Calculated properties

disilicon dinitride oxide (Si2ON2) in Cmc21 by DD-RSH-CAM => calculated electronic band gap 8.24 eV
LaMgPd2 in Fm-3m by r2SCAN => volumetric mass density 7.37 g cm⁻³, decomposition energy (negative if stable) 126 meV/atom, cohesive energy of the solid 4.12 eV atom⁻¹, DOS at E_F 0.52 per eV per atom
Mg3GeTe in R3m by r²SCAN+rVV10 => volumetric mass density 3.42 g cm⁻³, cohesive energy of the solid 2.95 eV atom⁻¹
CdGa2SnP4 in P-42m, temperature: 300 by r²SCAN+rVV10 => lattice thermal conductivity along the most conductive direction at 300 K (BTE, r2SCAN) 31.60 W m⁻¹ K⁻¹, r2SCAN-BTE orientationally averaged lattice thermal conductivity at 300 K in the isotopically pure limit 35.17 W m⁻¹ K⁻¹, 4-phonon to total scattering rate ratio for heat-carrying modes (phonon BTE, r2SCAN, 300 K) 19.3 %, phonon MFP at 50% of cumulative κ_L at 300 K from the Boltzmann transport equation with r2SCAN 293.0 nm, r2SCAN phonon thermal conductivity in the a direction at 300 K from Boltzmann transport theory 31.60 W m⁻¹ K⁻¹, component of the lattice thermal conductivity tensor along b at 300 K (DFT-r2SCAN, BTE) 31.60 W m⁻¹ K⁻¹
chromium niobate (CrNbO4) in C2/m by r²SCAN+U => magnetization M 0.00 Bohr magnetons per atom
CaTiAu2Sn2 in I-42d by r2SCAN => formation energy per atom -0.58 eV atom⁻¹
LaGe5 in Immm by PBEsol => volumetric mass density 6.79 g cm⁻³, decomposition energy (negative if stable) 16 meV/atom, DOS at E_F 0.46 per eV per atom
Cs2Hg2ZnSnSb4 in P3m1 by r2SCAN => phonon MFP at 50% of cumulative κ_L at 300 K from the Boltzmann transport equation with r2SCAN 6.3 nm, 4-phonon to total scattering rate ratio for heat-carrying modes (phonon BTE, r2SCAN, 300 K) 21.3 %
Ta2Ir2InSb in P-4m2, temperature: 300 by Boltzmann equation in r²SCAN+rVV10 => isotropically averaged lattice contribution to the thermal conductivity at 300 K (vdW-corrected r2SCAN) 16.8 W m⁻¹ K⁻¹, 300 K lattice thermal conductivity (LTC) in the lowest-κ direction from r2SCAN Boltzmann transport calculations 16.28 W m⁻¹ K⁻¹, κ_L anisotropy (max/min) at 300 K from the r²SCAN phonon BTE 1.05, average phonon broadening relative to mode frequency at 300 K from the BTE with the r2SCAN functional 0.35 %, coherence fraction κ_C/(κ_P + κ_C) at 300 K from r2SCAN BTE calculations 0.36 %
RuBeSi in Fdd2 by HSE06 => calculated electronic band gap 1.33 eV
NaMoO2 in P63/mmc by r²SCAN+U => volumetric mass density 5.30 g cm⁻³, decomposition energy (negative if stable) 21 meV/atom
CuAu-ordered In0.5Ga0.5P by r²SCAN+rVV10 => formation energy per atom -0.41 eV atom⁻¹